First-principles data

Ru(0001) (clean surface), reaction Ru(chd)(CO)3 → C9H7O3Ru* + H* (by C-H scission; Ru(chd)(CO)3 = tricarbonyl(1,3-cyclohexadiene)ruthenium) at a full inhibitor layer of trimethoxy(propyl)silane (bound by Si(nPr)(OMe)3 → SiC6H15O3* + ½ H2; 1.9 per nm²), 1.57 nm² cell, gas at 10 Pa
functional: transition-state theory on r2SCAN+rVV10
remark: not checked against measurements; an unconfirmed saddle; no path to this product was searched; the inhibitors move aside, over an unknown barrier; with estimated vibrations
log10 of the site-normalized net reaction rate in s⁻¹ at 150 °C, with competing channels neglected: -12.7
log10 of the site-normalized net reaction rate in s⁻¹ at 250 °C, with competing channels neglected: -11.1
log10 of the site-normalized net reaction rate in s⁻¹ at 350 °C, with competing channels neglected: -9.9

alpha-Al2O3 [R-3c], F on O's site next to Mg on Al's site, charge 0, atom: F with 3 Al at 1.88 to 2.17 Å and 1 Mg at 1.98 Å, part of the defect
functional: r2SCAN ΔSCF
remark: such values missed their lab check, which had only other elements
F 1s core-level shift with respect to F_O in the +1 charge state: -0.47 eV
F 1s BE shift due to initial-state effects, relative to the F-on-O defect at q = +1: -0.63 eV
final-state contribution to the F 1s core-level shift relative to F on the O site in charge state +1: 0.16 eV

WO(CH3)Cl3 adsorbed on the W(110) surface
functional: rev-vdW-DF2
remark: some starts fell apart, so it may be short-lived
total net Bader charge summed over the adsorbate atoms: -1.75 e
adsorption-induced work function change at a coverage of one adsorbate per 1.14 nm²: 0.08 eV
upper end of the adsorbate's harmonic vibrational spectrum: 3045 1/cm

reaction Ir(EtCp)(cod)* → Ir(cyclo[CCH2CH2CHCHCH2CH2CH])(EtCp)* + H* on Ir(111), cod: 1,5-cyclooctadiene
functional: harmonic transition-state theory on RPBE//rev-vdW-DF2
remark: the reactant is unbound in this method, so this means little
log10 k_fwd (s⁻¹) at 200 °C: 3.6
log10 k_fwd (s⁻¹) at 300 °C: 5.2
log10 k_fwd (s⁻¹) at 400 °C: 6.4

solid Zr(C5H4Me)2Cl2, molecular crystal, space group Pnma, 4 formula units per primitive cell, hypothetical packing copied from the Hf analogue
functional: rev-vdW-DF2
remark: this method missed its lab check on differences between like compounds; this functional's sublimation energies depend on the pseudopotentials
ΔE_sub (static, no vibrations): 123.4 kJ mol⁻¹
subl. enthalpy (298 K): 118.3 kJ mol⁻¹
E(unrelaxed isolated molecule) − E(crystal per molecule): 127.6 kJ mol⁻¹
energy of the gas-phase optimised molecule relative to the isolated molecule in its crystal conformation: -4.3 kJ mol⁻¹

Zn–O cleavage by HCl(aq) in Zn(OH)(H2O)2–OGa(OH)2(H2O) (In, Ga, Zn or Sn oxide model cluster, e.g. for IGZO or ITO), 3 further explicit waters, etchant at 1 mol/L, its parts already together, a path on which the metal first binds the new group
functional: r2SCAN-D4/SMD//B3LYP-D4
remark: this method missed its lab check; includes the metal's uptake of water; the metal may hold too few waters; forms with a further bridge, which can be much lower, were left out
Gibbs free energy of the reactant complex relative to the separated reactants at 25 °C: -63.3 kJ mol⁻¹
free energy of the Zn–Cl bond-forming transition state TS1 relative to the isolated reactants at 25 °C: -47.7 kJ mol⁻¹
ΔG of the intermediate vs. separated reactants (bond intact, new ligand other than H2O on the metal, 25 °C): -78.6 kJ mol⁻¹
G(TS2) − G(separated reactants) for the Zn–O bond-breaking step at 25 °C: -56.8 kJ mol⁻¹
ΔG of the product complex vs. separated reactants (25 °C): -74.0 kJ mol⁻¹

Si(100)-(2×1) with two H atoms per dimer, one at each end, O atom (in C11H21O2; bonded to H and C; donating an H bond to O) of reacted 2,2,6,6-tetramethyl-3,5-heptanedione (enol) (turned into C11H21O2 (with H from the slab, on Si)), coverage 0.42 per nm²
functional: r2SCAN ΔSCF on r2SCAN+rVV10 geometries
remark: not checked against measurements; other products may be lower
core-level O 1s binding-energy shift (relative to O bonded to H and C in gaseous Hthd): -1.05 eV
initial-state part of the O 1s shift (relative to O bonded to H and C in gaseous Hthd): -0.09 eV
final-state (screening) part of the O 1s shift (relative to O bonded to H and C in gaseous Hthd): -0.96 eV

copper adatom on rhodium (111)
functional: transition-state theory on RPBE with PBEsol's prefactor
remark: the same calculation in r2SCAN+rVV10 missed its lab check on barriers; only a scale, as the barrier is under 3 kT
surface-diffusion hop rate per path, lowest-barrier direction, 250 °C: 2.1e+11 s⁻¹
surface-diffusion hop rate per path, lowest-barrier direction, 400 °C: 3.5e+11 s⁻¹

amorphous In-Ga-Zn oxide (In:Ga:Zn = 1:2:1), Zn atom (bonded to 4 O; 2.54 Å from the defect) at interstitial H (charge -1; as a hydroxyl; nearest metals Zn at 2.5 Å, Zn at 2.5 Å, Zn at 2.5 Å, Ga at 3.2 Å and Ga at 3.2 Å)
functional: r²SCAN
remark: not checked against measurements; a learned potential made the glass; metals trap two of the electrons, and in HSE06 such forms are almost never as stable as charge +1; includes a lasting rearrangement of the glass; without the cell's charged background, about 0.2 eV higher per unit of positive charge; with the core hole its sign may differ
Zn 1s XPS binding energy shift (initial-state approximation) referenced to the mean of all Zn sites in the defect-free film: 0.38 eV
initial-state ΔBE(Zn 1s) vs. the same atom without the defect: 0.39 eV

O-deficient, Gd-doped monoclinic HfO2 (P21/c), 12.5% of cation sites holding Gd and 3.12% of O sites empty for charge neutrality, stress-free, one quasi-random Hf28Gd4O62 cell
functional: r2SCAN+rVV10
ε_r^S (static, mean): 17.3
smallest principal static relative permittivity, strain-clamped: 14.9
median principal value of the static relative permittivity tensor, constant strain: 17.8
largest principal static dielectric constant at fixed strain: 19.2

SnO2:Ta (P42/mnm, 3.12% of Sn sites, [Ta] = 8.6×10²⁰ cm⁻³), periodic array of neutral dopants, at the undoped r2SCAN lattice, no spin-orbit coupling
functional: HSE06 on r2SCAN geometries
remark: not checked against measurements
E_F − E_C (rigid-band approximation, undoped host at the same electron concentration): 1.130 eV
g(E_F) of the undoped host in the rigid-band model at equal electron concentration: 1.4e+21 per eV per cm³

amorphous InGaZnO4, O atom (bonded to 1 In and 2 Ga; 3.43 Å from the defect) at an O vacancy (charge 0; the missing O was bonded to 1 In and 2 Zn; nearest metals Zn at 1.9 Å, In at 1.9 Å, Zn at 2.3 Å, Ga at 2.8 Å and Ga at 3.0 Å)
functional: r²SCAN
remark: such values missed their lab check; a learned potential made the glass
¹⁷O QCC (C_Q): 5.51 MHz
electric-field-gradient (EFG) asymmetry η: 0.71

amorphous SiO2 with a surface OH density of 4.1 nm⁻², etch step (*O)2Si(OH)2 + H2O(g) + NH3(g) → (*O)Si(OH)3 + *OH + NH3(g) (H2O breaking the Si-O back bond, with NH3 as the proton's relay; once the site has reacted with 1 H2O), at the Si that starts bonded to O at 1.61, O at 1.63, O at 1.63 and O at 1.63 Å, whose 1.63 Å bond breaks, 1.45 nm² cell
functional: transition-state theory on rev-vdW-DF2//r2SCAN+rVV10
remark: r2SCAN+rVV10 missed its lab check on barriers; a higher saddle may lie on the way; one patch of a glass that a learned potential made; one site of one small amorphous model; the products lie above the transition state; the surface is metastable, as it has a lower form
log10 of the rate constant in s⁻¹ for reaction from the adsorbed state at 25 °C: -5.4
log10 of the rate constant in s⁻¹ for reaction from the adsorbed state at 250 °C: 2.1
log10 of the rate constant in s⁻¹ for reaction from the adsorbed state at 600 °C: 6.1

amorphous HfO2 with 6.7 OH groups/nm², surface Hf atom (bonded to 6 O, and to F of the adsorbate; 3.1 Å below the adsorbate-free surface's top heavy atom) beside reacted ClF3 (split into ClF (with no bond to the surface) and 2 × F (on Hf)), coverage 0.84 per nm²
functional: PBEsol ΔSCF on r2SCAN+rVV10 geometries
remark: its lab check passed, but had no case like this; one small patch, and a learned potential made the glass; other products may be lower; less sure for a transition metal in a compound
E_B(Hf 4f7/2) − E_B(substrate Hf 4f7/2): 0.27 eV

non-crystalline In-Zn oxide of metal composition In:Zn = 1:3, Zn atom (neighbours O at 1.89, 1.90, 2.11 and 2.26 Å; nearest metal Zn at 2.85 Å; 3.63 Å from the defect) at interstitial H (charge +1; as a hydroxyl; nearest metals Zn at 2.1 Å, Zn at 2.4 Å, In at 2.6 Å, In at 2.7 Å and Zn at 2.7 Å)
functional: HSE06 on r2SCAN geometries
remark: such values missed their lab check; a learned potential made the glass; includes a lasting rearrangement of the glass; the sign means little, as η is near 1
QCC C_Q for Zn-67: -40.2 MHz
electric-field-gradient (EFG) asymmetry η: 0.95

second intermediate in the aqueous cleavage of the Zr-O bond of Zr(OH)3-OSi(OH)3 (a cluster model of a silicate of Zr) by HF with H3O⁺, 3 further explicit waters, etchant at 1 mol/L, its parts already together, a path on which the metal first binds the new group; at this point: with the bond whole and a new group other than water on the metal
functional: B3LYP-D4/C-PCM
Zr–O distance to the leaving group: 2.306 Å
Zr–F distance to the incoming group: 1.978 Å
angle between the newly bound group and the leaving group at the reaction center: 89 degrees